Computed values

When Sr$_{2}$Ag$_{2}$In (space group C2/c) is calculated with DFT-PBEsol, the elastic Debye temperature is 181.2 K.
We ran DFT-r2SCAN on neutral V$_{Pt}$ (site 1 of 3) in Pt$_{5}$Sn (space group Cmmm) (Sn-rich case, periodic cell with 36 atoms) and found that its formation energy is -0.34 eV.